Simulation summary

formula & symmetry & case & measured & method & remark & formation enthalpy [eV atom⁻¹] \\
\hline
MnFeCo3Ni3 & P4mm & - & - & SevenNet-l3i5 (machine-learned potential) & - & -0.01 \\
baddeleyite (zirconium oxide) & - & - & formation enthalpy -1101 kJ/mol (monoclinic) & GGA-PBE & - & -3.58 \\
Pb7S4Se3 & R-3m & ordered R-3m structure with 14% unlike-atom pairs & - & GGA-PBEsol & - & -0.55 \\
ordered Ba0.5Ca0.5ZrO3 & P4/mmm & - & - & DFT-LDA & - & -3.71 \\
Li2Ta2P3Cl3 & Amm2 & - & - & r2SCAN meta-GGA & doubtful: it includes the strain energy of another functional's geometry & -0.70 \\
ilmenite-type LN & R-3 & - & LiNbO3 (hexagonal, R3c): formation enthalpy -1365.2 kJ/mol, or -2.8299 eV/atom (298 K) & DFT-LDA & - & -2.91 \\
Pb2SSe & P4/mmm & - & - & GGA-PBE & - & -0.55 \\
Lu2FeB4 & Ibam & - & - & GGA-PBE & - & 0.01 \\
YNi & Pm-3m & - & - & GGA-PBEsol & - & -0.36 \\
HfTiNbN3 & P3m1 & - & - & GGA-PBE & doubtful: it includes the strain energy of another functional's geometry & -1.45 \\
H2HgSnO4 & Pmc21 & - & - & MACE-MPA-0 (machine-learned potential) & - & -1.20 \\
LuYAu6 & R-3m & - & - & GGA-PBEsol & - & -0.67 \\
Zr3GeO8 & I-42m & - & - & GGA-PBE & - & -3.00 \\
Cd3InPAs2 & P-6m2 & - & - & PET-OMat-S (machine-learned potential) & - & 0.02 \\
AlB5Sb6 & P-6m2 & - & - & PBE+D3(BJ) & - & 0.99 \\
ZrNbSi2 & Pmc21 & - & - & PET-OMAD-S (machine-learned potential) & - & -0.85 \\